Calculations on the 8-formula-unit anatase TiO₂ cell containing 4 Sc_Ti and 2 oxygen vacancies (V_O) (stress-free, lowest-energy arrangement identified) with GGA-PBEsol (remark: the same calculation in r2SCAN+rVV10 missed its lab check; the rutile cell is probably only metastable; the anatase cell is partly reconstructed; these methods wrongly put other TiO2 phases below rutile) yield a relative energy (rutile = 0) of -307.7 meV per formula unit.

With r2SCAN+rVV10, we obtain for Y-doped anatase TiO₂ with 1 Y on the Ti sublattice and 1 H at interstitial sites per 8 f.u. (stress-free, lowest-energy arrangement identified) (remark: this method missed its lab check; these methods wrongly put other TiO2 phases below rutile) a relative energy (rutile = 0) of 4.8 meV per formula unit.

Calculations on α-PbO₂-phase TiO₂ with 1 Ta on the Ti sublattice and 1 N on the O sublattice per 8-f.u. supercell (stress-free, lowest-energy arrangement identified) with LDA (remark: the same calculation in r2SCAN+rVV10 missed its lab check; these methods wrongly put other TiO2 phases below rutile; the α-PbO2-type cell's phonons weren't tested) yield a relative energy (rutile = 0) of -28.5 meV per formula unit.

With GGA-PBEsol, we obtain for Sn-substituted brookite TiO₂ (4 Sn replacing Ti per 8 formula units) (one special quasirandom structure, stress-free) (remark: the same calculation in r2SCAN+rVV10 missed its lab check; these methods wrongly put other TiO2 phases below rutile; the brookite cell's phonons weren't tested) a relative energy (rutile = 0) of 53.0 meV per formula unit.

With r2SCAN+rVV10, we obtain for Ce-substituted brookite TiO₂ (3 Ce replacing Ti per 8 formula units) (one special quasirandom structure, stress-free) (remark: this method missed its lab check; the brookite cell is partly reconstructed; these methods wrongly put other TiO2 phases below rutile; the brookite cell's phonons weren't tested) a relative energy (rutile = 0) of -206.7 meV per formula unit.

With GGA-PBEsol, we obtain for La-doped anatase TiO₂ with 1 La on the Ti sublattice and 1 H at interstitial sites per 8 f.u. (stress-free, lowest-energy arrangement identified) (remark: the same calculation in r2SCAN+rVV10 missed its lab check; the rutile cell is partly reconstructed; these methods wrongly put other TiO2 phases below rutile) a relative energy (rutile = 0) of -58.0 meV per formula unit.

With r2SCAN+rVV10, we obtain for anatase-type TiO₂ with Ti-site co-doping by 1 Zn and 2 Sb per 8 formula units (stress-free, lowest-energy arrangement identified) (remark: this method missed its lab check; these methods wrongly put other TiO2 phases below rutile) a relative energy (rutile = 0) of 109.7 meV per formula unit.

Calculations on anatase TiO2 with 1 Sc for Ti and 1 V for Ti in 8 formula units (lowest arrangement found, stress-free) with HSE06 on r2SCAN+rVV10 geometries (remark: the same calculation in r2SCAN+rVV10 missed its lab check; these methods wrongly put other TiO2 phases below rutile) yield a relative energy (rutile = 0) of -54.2 meV per formula unit.

Calculations on the 12-formula-unit anatase TiO₂ cell containing 2 Lu_Ti and 1 oxygen vacancy (V_O) (stress-free, lowest-energy arrangement identified) with HSE06 on r2SCAN+rVV10 geometries (remark: the same calculation in r2SCAN+rVV10 missed its lab check; the rutile cell can't hold a distortion that may lower it; these methods wrongly put other TiO2 phases below rutile) yield a relative energy (rutile = 0) of -99.0 meV per formula unit.

With HSE06 on r2SCAN+rVV10 geometries, we obtain for anatase TiO2 with 4 interstitial H and 1 Ti vacancy in 8 formula units (stress-free, lowest-energy arrangement identified) (remark: the same calculation in r2SCAN+rVV10 missed its lab check; these methods wrongly put other TiO2 phases below rutile) a relative energy (rutile = 0) of -61.2 meV per formula unit.

Calculations on α-PbO₂-phase TiO₂ with 1 Ba on the Ti sublattice and 2 F on the O sublattice per 16-f.u. supercell (stress-free, lowest-energy arrangement identified) with LDA (remark: the same calculation in r2SCAN+rVV10 missed its lab check; the rutile cell is partly reconstructed; the rutile cell can't hold a distortion that may lower it; the α-PbO2-type cell is partly reconstructed; these methods wrongly put other TiO2 phases below rutile; the α-PbO2-type cell's phonons weren't tested) yield a relative energy (rutile = 0) of -63.1 meV per formula unit.

Calculations on α-PbO2-type TiO2 (stress-free) with LDA (remark: the same calculation in r2SCAN+rVV10 missed its lab check; these methods wrongly put other TiO2 phases below rutile; the α-PbO2-type cell's phonons weren't tested) yield a relative energy (rutile = 0) of -28.5 meV per formula unit.

With r2SCAN+rVV10, we obtain for α-PbO₂-type TiO₂ with 2 Sc substituted for Ti and 1 O vacancy per 8 formula units (stress-free, lowest-energy arrangement identified) (remark: this method missed its lab check; the α-PbO2-type cell is partly reconstructed; these methods wrongly put other TiO2 phases below rutile; the α-PbO2-type cell's phonons weren't tested) a relative energy (rutile = 0) of -14.9 meV per formula unit.

With r2SCAN+rVV10, we obtain for α-PbO₂-type TiO₂ with 1 Zn substituted for Ti and 1 O vacancy per 8 formula units (stress-free, lowest-energy arrangement identified) (remark: this method missed its lab check; these methods wrongly put other TiO2 phases below rutile; the α-PbO2-type cell's phonons weren't tested) a relative energy (rutile = 0) of 4.8 meV per formula unit.

Calculations on α-PbO₂-type TiO₂ with 2 In and 2 Ta both substituting for Ti per 8 formula units (stress-free, lowest-energy arrangement identified) with LDA (remark: the same calculation in r2SCAN+rVV10 missed its lab check; these methods wrongly put other TiO2 phases below rutile; the α-PbO2-type cell's phonons weren't tested) yield a relative energy (rutile = 0) of -98.3 meV per formula unit.

With HSE06 on r2SCAN+rVV10 geometries, we obtain for anatase-type TiO₂ with Ti-site co-doping by 1 Y and 1 Sb per 8 formula units (stress-free, lowest-energy arrangement identified) (remark: the same calculation in r2SCAN+rVV10 missed its lab check; these methods wrongly put other TiO2 phases below rutile) a relative energy (rutile = 0) of -53.9 meV per formula unit.

With r2SCAN+rVV10, we obtain for anatase-phase TiO₂ with 1 Ti replaced by Ta and 1 O replaced by N in a cell of 16 formula units (stress-free, lowest-energy arrangement identified) (remark: this method missed its lab check; these methods wrongly put other TiO2 phases below rutile) a relative energy (rutile = 0) of -7.2 meV per formula unit.

Calculations on anatase TiO2 with 2 Ga for Ti and 1 Mo for Ti in 8 formula units (lowest arrangement found, stress-free) with GGA-PBEsol (remark: the same calculation in r2SCAN+rVV10 missed its lab check; these methods wrongly put other TiO2 phases below rutile) yield a relative energy (rutile = 0) of -15.8 meV per formula unit.

With LDA, we obtain for anatase TiO₂:Te (1 Te_Ti per 16 f.u.) (at equilibrium lattice parameters) (remark: the same calculation in r2SCAN+rVV10 missed its lab check; these methods wrongly put other TiO2 phases below rutile) a relative energy (rutile = 0) of -5.1 meV per formula unit.

Calculations on the 12-formula-unit anatase TiO₂ cell containing 2 Bi_Ti and 1 oxygen vacancy (V_O) (stress-free, lowest-energy arrangement identified) with HSE06 on r2SCAN+rVV10 geometries (remark: the same calculation in r2SCAN+rVV10 missed its lab check; the rutile cell is partly reconstructed; the rutile cell can't hold a distortion that may lower it; the anatase cell is partly reconstructed; these methods wrongly put other TiO2 phases below rutile) yield a relative energy (rutile = 0) of -122.9 meV per formula unit.

Calculations on anatase-type TiO₂ with Ti-site co-doping by 1 Al and 1 Sb per 8 formula units (stress-free, lowest-energy arrangement identified) with GGA-PBEsol (remark: the same calculation in r2SCAN+rVV10 missed its lab check; these methods wrongly put other TiO2 phases below rutile) yield a relative energy (rutile = 0) of -7.5 meV per formula unit.

Calculations on substitutionally doped TiO₂ (α-PbO₂ prototype, 8 formula units) with V occupying 1 of the Ti sites and N occupying 1 of the O sites (stress-free, lowest-energy arrangement identified) with r2SCAN+rVV10 (remark: this method missed its lab check; these methods wrongly put other TiO2 phases below rutile; the α-PbO2-type cell's phonons weren't tested) yield a relative energy (rutile = 0) of -17.7 meV per formula unit.

With HSE06 on r2SCAN+rVV10 geometries, we obtain for α-PbO₂-type TiO₂ with 1 Be substituted for Ti and 1 O vacancy per 16 formula units (stress-free, lowest-energy arrangement identified) (remark: the same calculation in r2SCAN+rVV10 missed its lab check; the rutile cell is partly reconstructed; the rutile cell can't hold a distortion that may lower it; the α-PbO2-type cell is partly reconstructed; these methods wrongly put other TiO2 phases below rutile; the α-PbO2-type cell's phonons weren't tested) a relative energy (rutile = 0) of 31.7 meV per formula unit.

With r2SCAN+rVV10, we obtain for the 16-formula-unit anatase TiO₂ cell containing 2 Sc_Ti and 1 oxygen vacancy (V_O) (stress-free, lowest-energy arrangement identified) (remark: this method missed its lab check; the rutile cell can't hold a distortion that may lower it; these methods wrongly put other TiO2 phases below rutile) a relative energy (rutile = 0) of 10.5 meV per formula unit.

Calculations on a brookite TiO₂ supercell of 8 formula units with 1 Ti replaced by Ca and 1 O removed (stress-free, lowest-energy arrangement identified) with HSE06 on r2SCAN+rVV10 geometries (remark: the same calculation in r2SCAN+rVV10 missed its lab check; the brookite cell is partly reconstructed; these methods wrongly put other TiO2 phases below rutile; the brookite cell's phonons weren't tested) yield a relative energy (rutile = 0) of -61.8 meV per formula unit.

With r2SCAN+rVV10, we obtain for Er-doped anatase TiO₂ with 1 Er on the Ti sublattice and 1 H at interstitial sites per 8 f.u. (stress-free, lowest-energy arrangement identified) (remark: this method missed its lab check; these methods wrongly put other TiO2 phases below rutile) a relative energy (rutile = 0) of 9.8 meV per formula unit.

With HSE06 on r2SCAN+rVV10 geometries, we obtain for α-PbO₂-type TiO₂ with 2 In and 1 W both substituting for Ti per 8 formula units (stress-free, lowest-energy arrangement identified) (remark: the same calculation in r2SCAN+rVV10 missed its lab check; these methods wrongly put other TiO2 phases below rutile; the α-PbO2-type cell's phonons weren't tested) a relative energy (rutile = 0) of -59.1 meV per formula unit.

Calculations on α-PbO₂-type TiO₂ with 2 Y substituted for Ti and 1 O vacancy per 12 formula units (stress-free, lowest-energy arrangement identified) with r2SCAN+rVV10 (remark: this method missed its lab check; the rutile cell can't hold a distortion that may lower it; the α-PbO2-type cell is partly reconstructed; these methods wrongly put other TiO2 phases below rutile; the α-PbO2-type cell's phonons weren't tested) yield a relative energy (rutile = 0) of -82.7 meV per formula unit.

Calculations on α-PbO2-type TiO2 with 1 Zn for Ti and 2 Ta for Ti in 8 formula units (lowest arrangement found, stress-free) with GGA-PBEsol (remark: the same calculation in r2SCAN+rVV10 missed its lab check; these methods wrongly put other TiO2 phases below rutile; the α-PbO2-type cell's phonons weren't tested) yield a relative energy (rutile = 0) of -23.4 meV per formula unit.

With GGA-PBEsol, we obtain for α-PbO2-type TiO2 with 1 In for Ti and 1 F for O in 8 formula units (lowest arrangement found, stress-free) (remark: the same calculation in r2SCAN+rVV10 missed its lab check; these methods wrongly put other TiO2 phases below rutile; the α-PbO2-type cell's phonons weren't tested) a relative energy (rutile = 0) of -12.9 meV per formula unit.

Calculations on anatase-type TiO₂ with Ti-site co-doping by 1 Al and 1 V per 16 formula units (stress-free, lowest-energy arrangement identified) with LDA (remark: the same calculation in r2SCAN+rVV10 missed its lab check; these methods wrongly put other TiO2 phases below rutile) yield a relative energy (rutile = 0) of -10.3 meV per formula unit.

Calculations on Ga-doped anatase TiO₂ with 1 Ga on the Ti sublattice and 1 Li at interstitial sites per 8 f.u. (stress-free, lowest-energy arrangement identified) with r2SCAN+rVV10 (remark: this method missed its lab check; these methods wrongly put other TiO2 phases below rutile) yield a relative energy (rutile = 0) of -33.9 meV per formula unit.